HfAuAl (F-43m), ε$_{biax}$ = +1% in the (001) plane; SCAN; strain energy 2.701 meV/atom; direction-averaged in-plane stress σ$_{ip}$ (positive for tension) 2.179 GPa